Calculated properties

- Ag3Au2 (Fdd2), (010) face, 10.5 Å film: HSEsol (remark: doubtful: a label or description may not fit the structure that was computed) work function 4.31 eV
- Al5Cu2Ru3 (P2/m): r²SCAN average distance between Cu and its 14 nearest neighbours 2.755 Å
- W4VGe2Si8 (Fmm2), neutral vanadium-on-Ge antisite, 45-atom cell, from the pure elements: r2SCAN+SOC (remark: doubtful: it includes the strain energy of another functional's geometry) E_f 0.58 eV
- Al2CuPtTi2 (P-6m2), Mn on the Ti site (Mn_{Ti}), 1 in 16: GGA-PBEsol substitution energy E_sub 0.84 eV
- Mn5Cr (Amm2): MACE-MPA-0 (machine-learned potential) enthalpy of formation 0.04 eV atom⁻¹
- VNb2Se4 (C2/m), (010) face, 6.9 Å film: HSE06 (remark: not the ground state; doubtful) computed VBM–CBM gap 0.35 eV
- Ir2Sc4Si (R-3m), (10-11) face, 15.4 Å film: r²SCAN work function 2.99 eV
- NbV3Mo2Al2 (C2): r²SCAN average distance between V and its 14 nearest neighbours 2.854 Å, average distance between Nb and its 14 nearest neighbours 2.856 Å
- Ba3Fe2InO9 (P-3m1): r²SCAN cell length a 5.664 Å, cell parameter along the c axis 6.962 Å
- MnSi2 (I4/mmm): GGA-PBEsol uniaxial magnetocrystalline anisotropy constant Ku (positive for easy axis) 0.122 MJ/m³, orbital moment m_orb of the most strongly magnetic element -0.002 μ_B, Poisson's ratio (Voigt–Reuss–Hill average) 0.238
- HgLi2SiSe4 (Pmn21): TM computed VBM–CBM gap 1.69 eV
- IrRu3Hf4 (I4/mmm), (100) face, 11.4 Å film: r2SCAN+rVV10 work function 4.53 eV
- GaZr2C (R3m), Ge on the Ga site (Ge_{Ga}), 1 in 7: GGA-PBEsol DOS near EF (about ±0.4 eV) 0.423 states/eV per atom
- La6GeP2Te3 (P-1), neutral Ge-on-P antisite (Ge_{P}), 36-atom cell: r²SCAN average nearest-neighbor outward relaxation at the defect site 0.030 Å, maximum atomic displacement in the host lattice 0.034 Å
- Pd4IrMg5 (P4/mmm), (101) face, 9.3 Å film: HSE06 work function 3.84 eV
- Zr4ScN4 (I4/m): HSE03 DOS near EF (about ±0.4 eV) 0.313 states/eV per atom
- CrAlSe3 (P21/m): HSE06 hole effective mass (harmonic mean over directions) 0.572 m0, max. atomic spin moment ms 3.143 μ_B
- Ga5In2Sb7 (P1), neutral Ga-on-In antisite (Ga_{In}) (site 1 of 2), 28-atom cell, from the pure elements: r²SCAN E_f 0.00 eV
- VZrTe4, neutral Zr-site vacancy (v_{Zr}) in a sheet, 36-atom cell: r²SCAN DOS near EF (about ±0.4 eV) 0.464 states/eV per atom, spin polarisation near the Fermi level 52.09 %, total spin moment ms of the cell 8.387 μ_B, max. atomic spin moment ms 1.807 μ_B
- beta-GaCo, As on the Co site (As_{Co}), 1 in 16: r2SCAN+rVV10 (remark: doubtful: the cells may be in different spin or electronic states, so their differences needn't come from the stated change) substitution energy E_sub 2.23 eV
- NiSr2O3Cl, film with its surfaces parallel to the (100) planes, about 8 Å thick, with Mn for the outermost Ni: optPBE-vdW ionisation energy 4.12 eV
- Nb2FeS6 (Cm): rVV10 modulus of rigidity (Hill average) 24.97 GPa, Young's modulus (Voigt–Reuss–Hill average) 64.45 GPa, highest Γ-point phonon frequency of the simulation cell 394.7 cm⁻¹, Poisson's ratio (Voigt–Reuss–Hill average) 0.291
- Mg2ZnCoF8 (P-1): GGA-PBEsol (remark: doubtful) hole effective mass (harmonic mean over directions) 7.455 m0
- Zr6NO2 (Pnnm), (001) face, 4.9 Å film: GGA-PBEsol work function 3.15 eV
- Pb5Mg3S8 (Amm2), Be on the Mg site (Be_{Mg}) (site 1 of 2), 1 in 6: GGA-PBEsol (remark: doubtful: it relaxed to a cell whose proportions differ from the given one's by over 8%) computed largest Eg near the Fermi energy 1.176 eV, computed occupied-unoccupied gap 1.176 eV
- WNb2Zr2C5 (Cm): HSE06 DOS near EF (about ±0.4 eV) 0.241 states/eV per atom
- CaMg5Ga2 (Immm), Cd substituting for Ga, 1 in 6: MS-B86bl (remark: doubtful: it includes the strain energy of another functional's geometry) substitution energy E_sub 0.16 eV
- CoLa2Ge2 (C2/m), neutral La-site vacancy (V_{La}) (8-fold site), 30-atom cell, from the pure elements: r2SCAN+rVV10 (remark: doubtful: it includes the strain energy of another functional's geometry) E_f 3.39 eV
- In7As2Sb5 (P1), S on the As site (S_{As}) (site 2 of 2), 1 in 4: PET-OMat-S (machine-learned potential) substitution energy E_sub -0.32 eV
- Pd2Co3Fe5 (P4/mmm): r²SCAN B0 185 GPa
- CuNiF6 (R-3), (11-20) face, 12.2 Å film: HSE06 (remark: doubtful) magnetization M 0.23 μ_B/atom
- SiO2 (P1), Nb on the Si site (Nb_{Si}) (site 2 of 4), 5% Nb: LDA total spin moment ms of the cell 1 μ_B